optB88-vdW//rev-vdW-DF2 predicts that Mo(C<sub>6</sub>H<sub>6</sub>)<sub>2</sub>* → Mo(C<sub>6</sub>H<sub>6</sub>)* + C<sub>6</sub>H<sub>6</sub>* on silicon-terminated tetragonal MoSi<sub>2</sub>(112) with 3.6 preadsorbed N(CH<sub>3</sub>)<sub>2</sub>/nm² (slab cell with a surface area of 1.65 nm²) (remark: the same calculation in rev-vdW-DF2 missed its lab check on clean surfaces' barriers; the barrier may be too high, as the path starts above the reactants' lowest state; only an estimate, as no saddle converged) has an activation barrier from the adsorbed reactant of 2.15 eV and an energy of the transition state relative to the gas-phase reactant of 1.21 eV. rev-vdW-DF2 gives the elementary step Ni(C<sub>2</sub>H<sub>4</sub>)Cl* + * → NiCl* + C<sub>2</sub>H<sub>4</sub>* on Al-terminated NiAl(100) (remark: this method missed its lab check) an activation barrier from the adsorbed reactant of 0.58 eV. rev-vdW-DF2 gives the reaction Co(CH2CHCH2)(CO)3* → Co(CO)3* + CH2CHCH2* on Co(0001) (remark: this method missed its lab check; a ligand is bound by another atom than usual; it probably has a faster way to split) an activation barrier from the adsorbed reactant of 0.27 eV. RPBE//rev-vdW-DF2 predicts that Al(CH<sub>3</sub>)Cl<sub>2</sub>(ads) → Al(CH<sub>3</sub>)Cl(ads) + Cl(ads) on Al/Cu-terminated η2-CuAl(001) in the b < c < a axis setting has an activation barrier from the adsorbed reactant of 0.52 eV and an energy of the transition state relative to the gas-phase reactant of -0.73 eV. rev-vdW-DF2 gives the reaction Ir(CH2CHCH2)(CO)3* → Ir(CO)3* + CH2CHCH2* on Ir(100) (remark: this method missed its lab check; it probably has a faster way to split) an activation barrier from the adsorbed reactant of 0.39 eV and an energy of the transition state relative to the gas-phase reactant of -4.72 eV. r²SCAN+rVV10//rev-vdW-DF2 gives the reaction MoH2Cp2* → MoHCp2* + H* on Mo(321) precovered with 6.6 CO per nm² (slab cell with a surface area of 1.67 nm²) (remark: the same calculation in rev-vdW-DF2 missed its lab check on clean surfaces' barriers; an adsorbate's ring lies on the surface, and has nearly left its metal) an activation barrier from the adsorbed reactant of 0.39 eV. RPBE//rev-vdW-DF2 gives the reaction AlH2(MeCp)* → AlH2* + (MeCp)* on Al-terminated D023-ZrAl3(110) an activation barrier from the adsorbed reactant of 0.59 eV and an energy of the transition state relative to the gas-phase reactant of -0.96 eV. r²SCAN+rVV10//rev-vdW-DF2 gives CHCHCCH(O)CH<sub>2</sub>CH<sub>2</sub>CCH(a) → CHCHCCH(O)CH<sub>2</sub>CH<sub>2</sub>CC(a) + H(a) on the Rh(100) facet (remark: the same calculation in rev-vdW-DF2 missed its lab check) an activation barrier from the adsorbed reactant of 0.68 eV. rev-vdW-DF2 gives the reaction CH3C(C)NCCHN* → CH3C(C)NC* + HCN* on Al/Co-terminated CoAl(110) precovered with 14.3 Al per nm² (0.91 nm² cell) (remark: this method missed its lab check on clean surfaces' barriers; an adsorbed state may be short-lived; the barrier may be too high, as the path starts above the reactants' lowest state; the surface itself rearranges; the barrier may be too low, as DFT didn't follow the whole path) an activation barrier from the adsorbed reactant of 1.85 eV. r²SCAN+rVV10//rev-vdW-DF2 predicts that the reaction Rh(CH2CHCH2)(CO)2* → Rh(CH2CHCH)(CO)2* + H* on Al/Rh-terminated RhAl(110) precovered with 15.8 Al per nm² (1.01 nm² cell) (remark: the same calculation in rev-vdW-DF2 missed its lab check on clean surfaces' barriers; the surface itself rearranges) has an activation barrier from the adsorbed reactant of 1.68 eV and an energy of the transition state relative to the gas-phase reactant of -0.22 eV. r²SCAN+rVV10//rev-vdW-DF2 gives the reaction Ru(C2H5)Cp(CO)2* → Ru(C2H5)(CO)2* + (Cp)* on Ru(0001) precovered with 3.1 C2H5 per nm² (slab cell with a surface area of 1.59 nm²) (remark: the same calculation in rev-vdW-DF2 missed its lab check on clean surfaces' barriers; the barrier may be too high, as the path starts above the reactants' lowest state; the path may rise further; only an estimate, as no saddle converged) an activation barrier from the adsorbed reactant of 0.84 eV. RPBE//rev-vdW-DF2 gives the reaction Ni(tmeda)Cl* → NiCl* + tmeda* on Ni(111) (tmeda: tetramethylethylenediamine) (remark: only an estimate, as no saddle converged) an activation barrier from the adsorbed reactant of 1.58 eV.